Computed values

Compound; System; Functional; Remark; Result
Cu(111) (clean surface); reaction Ta(NMe2)5 → Ta(NMe2)4* + NMe2* (Ta(NMe2)5 = pentakis(dimethylamido)tantalum), 0.88 nm² surface unit cell; r2SCAN+rVV10; crowded by its periodic images; "Bader charge of the reacting Cu atom at the transition state 0.08 e; Bader charge of the reacting Ta atom at the transition state 2.44 e; Bader charge of the reacting N atom at the transition state -1.14 e"
gas-phase reaction AuCl(CNMe) → AuCl + CNMe; CNMe: methyl isocyanide; a collision-limit estimate on ωB97M(2)//PBE0-D3(BJ); not checked against measurements; "log10 of the upper-bound first-order rate constant (s⁻¹) in the high-pressure limit at 200 °C -11.4; log10 of the upper-bound first-order rate constant (s⁻¹) in the high-pressure limit at 300 °C -6.3; log10 of the upper-bound first-order rate constant (s⁻¹) in the high-pressure limit at 400 °C -2.7"